We ran PBE+D3 on Ga2AlInAs2Bi2 (Pm) and found that its theoretical band-gap energy is 0.0 eV.
We ran HSEsol on the (11-20) surface of 2H-CuGaO2 (P63/mmc) (5.9 Å film) and found that its theoretical band-gap energy is 2.2 eV. Measurements on bulk CuGaO2 (delafossite) find an optical gap of 3.6 eV (direct absorption edge).